Simulation summary

palladium nickel silicide (PdNiSi) (P31m, no. 157), Ge substitutional on Si (next to 6 Ni and 3 Pd), site fraction 1/9 / GGA-PBEsol / substitution energy 0.86 eV
Ru-Rh compound Ru$_9$Rh (P$\bar{6}$m2, no. 187), Pd substitutional on Ru (site 4 of 5), 11.1% Pd substitution / r2SCAN meta-GGA / lattice constant a 2.710 Å / lattice constant c 21.55 Å / mean distance from the doped site to its 12 nearest neighbours 2.735 Å / change in volume per atom 0.999 %